[r²SCAN] Rh2O3(II)-type Al₂O₃ (remark: doubtful: it includes the strain energy of another functional's geometry): ΔH_f = -3.20 eV/atom; vs lab value: Al2O3 (phase not stated): formation enthalpy = -398 kcal/mol (298 K)
[LAK] Na₂Mg₂SbP (Cm) (remark: doubtful: it includes the strain energy of another functional's geometry): ΔH_f = -0.48 eV/atom
[PET-OMAD-S (machine-learned potential)] La₃TeS₂ (I4/mmm): ΔH_f = -1.77 eV/atom
[PBE] TiSiN₂O (Cc): ΔH_f = -1.72 eV/atom
[SevenNet-l3i5 (machine-learned potential)] SnGeSe4 (P2/m), sheet, 1 layer (remark: doubtful: it includes the strain energy of another functional's geometry): ΔH_f = -0.23 eV/atom
[SevenNet-l3i5 (machine-learned potential)] SiO₂ (Pna2₁): ΔH_f = -2.80 eV/atom; vs lab value: SiO2 (alpha, P3121): formation enthalpy = -910.94 kJ/mol (298 K)
[r²SCAN] InGa₂Al₃Sb₆ (C2) (remark: doubtful: it includes the strain energy of another functional's geometry): ΔH_f = -0.23 eV/atom
[PET-OMat-S+D3(BJ) (machine-learned potential)] LuNiP (F-43m): ΔH_f = -1.04 eV/atom
[PBEsol] Sn₃HfO₈ (Pmmm): ΔH_f = -2.20 eV/atom
[WC] Ta₂TiGe₂Si₄ (C222) (remark: doubtful: it includes the strain energy of another functional's geometry): ΔH_f = -0.51 eV/atom
[rSCAN] Hf₂SnS₆ (C2/m), isolated sheet, 1L (remark: doubtful: it includes the strain energy of another functional's geometry): ΔH_f = -1.35 eV/atom
[PBE+D3(BJ)] Al8As3PSb4 (R3m) (remark: doubtful: it includes the strain energy of another functional's geometry): ΔH_f = -0.23 eV/atom